DFT results

Q: What does rev-vdW-DF2 give for an ordered monolayer of the phosphonic acid C4H11O3P (R-PO(OH)2 → RPO3H* + ½ H2, R = butyl) on bare TiC(100) (4.29 molecules per nm², 2 per cell) (remark: this kind of calculation missed its lab check; such changes were mostly too negative)?
A: The WF shift vs. uncoated substrate is -0.22 eV.

Task: estimate the r²SCAN+rVV10 on rev-vdW-DF2 geometries result for an ordered monolayer of the sulfonic acid C12H26O3S (R-SO3H → RSO3* + H*, R = dodecyl, H* on a surface anion) on clean β-Ga2O3(010) (molecular coverage 1.46 nm⁻², 1 per periodic cell) (remark: this kind of calculation missed its lab check; such changes were mostly too negative).
Answer: coating-induced vacuum level shift without band bending -0.64 eV

Q: What does BEEF-vdW on rev-vdW-DF2 geometries give for an ordered monolayer of the amine C8H19N (R-NH2 → RNH2*, R = octyl) on clean Au(111) single-crystal surface (molecular coverage 4.58 nm⁻², 1 per periodic cell) (remark: this kind of calculation missed its lab check; such changes were mostly too negative; without the herringbone reconstruction)?
A: The WF shift vs. uncoated substrate is -2.65 eV.

Q: What does r²SCAN+rVV10 on rev-vdW-DF2 geometries give for an ordered monolayer of the thiol C7H8S (R-SH → RS* + ½ H2, R = benzyl) on clean Ag(111) single-crystal surface (molecular coverage 3.97 nm⁻², 2 per periodic cell) (remark: this kind of calculation missed its lab check; without the metal adatoms that real thiolates bind; such changes were mostly too negative)?
A: The WF shift vs. uncoated substrate is -0.53 eV.

Task: estimate the optB88-vdW on rev-vdW-DF2 geometries result for an ordered monolayer of the carboxylic acid C7H5F9O2 (R-COOH → RCOO* + ½ H2, R = 1H,1H,2H,2H-perfluorohexyl) on bare Ru(0001) (2.65 molecules per nm², 1 per cell) (remark: this kind of calculation missed its lab check; such changes were mostly too negative; noisy by about 0.05 eV).
Answer: WF shift vs. uncoated substrate -0.76 eV

Task: estimate the rev-vdW-DF2 result for an ordered monolayer of the thiol C6HF5S (R-SH → RS* + ½ H2, R = pentafluorophenyl) on clean Ta(110) single-crystal surface (molecular coverage 3.26 nm⁻², 2 per periodic cell) (remark: this kind of calculation missed its lab check; such changes were mostly too negative; a ring has leant over, and binds through its carbons).
Answer: WF shift vs. uncoated substrate 0.48 eV

Q: What does BEEF-vdW on rev-vdW-DF2 geometries give for an ordered monolayer of the phosphonic acid C6H6F9O3P (R-PO(OH)2 → RPO3H* + H*, R = 1H,1H,2H,2H-perfluorohexyl, H* on a surface anion) on bare anatase TiO2(101) slab (molecular coverage 3.45 nm⁻², 2 per periodic cell) (remark: this kind of calculation missed its lab check; such changes were mostly too negative)?
A: The coating-induced vacuum level shift without band bending is 0.54 eV.

Task: estimate the BEEF-vdW on rev-vdW-DF2 geometries result for an ordered monolayer of the carboxylic acid C13H23F3O2 (R-COOH → RCOO* + H*, R = 12,12,12-trifluorododecyl, H* on a surface anion) on clean wz-ZnO(10-10) surface (molecular coverage 3.98 nm⁻², 2 per periodic cell) (remark: this kind of calculation missed its lab check; such changes were mostly too negative).
Answer: coating-induced vacuum level shift without band bending 0.76 eV